Computed values

Within rev-vdW-DF2, an ordered monolayer of the thiol C6H5F9S (R-SH → RS* + ½ H2, R = 1H,1H,2H,2H-perfluorohexyl) on Al(111) (clean surface) (2.9 molecules per nm², 1 per cell) (remark: not checked against measurements) is found to have a work function of the uncoated surface of 4.22 eV.
Within rev-vdW-DF2, an ordered monolayer of the thiol C12H23F3S (R-SH → RS* + ½ H2, R = 12,12,12-trifluorododecyl) on bare Ir(111) (4.49 molecules per nm², 2 per cell) (remark: not checked against measurements) is found to have a work function of the uncoated surface of 5.78 eV.
An ordered monolayer of the carboxylic acid C7H5F9O2 (R-COOH → RCOO* + ½ H2, R = 1H,1H,2H,2H-perfluorohexyl) on Ru(0001) (clean surface) (2.65 molecules per nm², 1 per cell) was studied in optB88-vdW on rev-vdW-DF2 geometries (remark: not checked against measurements; noisy by about 0.05 eV), where its work function of the uncoated surface equals 5.33 eV.
Within r2SCAN+rVV10 on rev-vdW-DF2 geometries, an ordered monolayer of the amine C4H11N (R-NH2 → RNH2*, R = butyl) on clean (110) facet of RuO2 (2.55 molecules per nm², 1 per cell) (remark: not checked against measurements; r2SCAN+rVV10's magnetism here may be an artefact) is found to have a work function of the uncoated surface of 5.60 eV.